Within HSE06 (partly with r²SCAN force constants) + T-matrix and Boltzmann transport, the As interstitial in sapphire (aluminum oxide) ([defect] = 1×10²⁰ cm⁻³, q = +3, ignoring scattering from mobile carriers) (remark: the same calculation in r2SCAN missed its lab check on dopants that give free carriers; the defect's scattering is probably a little low) is found to have a mean phonon scattering rate at 2 THz due solely to defect-induced IFC changes of 1.5 ns⁻¹, a mean phonon scattering rate at 3 THz due solely to defect-induced IFC changes of 8.1 ns⁻¹, a mean phonon scattering rate at 4 THz due solely to defect-induced IFC changes of 33 ns⁻¹, a mean phonon scattering rate at 6 THz due solely to defect-induced IFC changes of 330 ns⁻¹, a mean phonon scattering rate at 8 THz due solely to defect-induced IFC changes of 320 ns⁻¹ and a mean phonon scattering rate at 12 THz due solely to defect-induced IFC changes of 290 ns⁻¹.

the reaction Ru(acac)2(CO)2* → Ru(acac)(CO)2* + acac* on Ru(0001) precovered with 7.5 H per nm² (1.59 nm² cell, acac: acetylacetonate) was studied in harmonic transition-state theory on optB88-vdW//rev-vdW-DF2 (remark: the same calculation in rev-vdW-DF2 missed its lab check on clean surfaces' barriers; any barrier to entering the layer is left out; the saddle is mainly another motion than the bond's breaking; may be too fast, as any rise to the separated fragments isn't counted), where its decadic logarithm of the reactive sticking coefficient at 300 °C in the absence of blocking by the layer equals 0.0.